Q: What does r2SCAN+rVV10 give for CsRb(SH)(SeH) (space group P2/c)?
A: The bulk modulus B is 18 GPa.

Task: estimate the r2SCAN+rVV10 result for In1 Li1 P2 Se6 (space group P-31c).
Answer: bulk modulus B 26 GPa

Task: estimate the r2SCAN+rVV10 result for Bi2 Cs2 In1 Zn1 (space group P-4m2).
Answer: bulk modulus B 20 GPa

Task: estimate the r2SCAN result for Ir5 Si4 (space group P2<sub>1</sub>/m).
Answer: bulk modulus B 246 GPa

Q: What does r2SCAN give for Al3 In2 P5 (space group Cmc2<sub>1</sub>)?
A: The bulk modulus B is 81 GPa.

Q: What does r2SCAN give for Ba1 La1 N2 O3 Si1 Y1 (space group Fmmm)?
A: The bulk modulus B is 126 GPa.

Q: What does r2SCAN+rVV10 give for Al2 In1 Sb3 (space group Imm2)?
A: The bulk modulus B is 53 GPa.

Q: What does r2SCAN give for N1 V1 Zr1 (space group P4/nmm)?
A: The bulk modulus B is 233 GPa.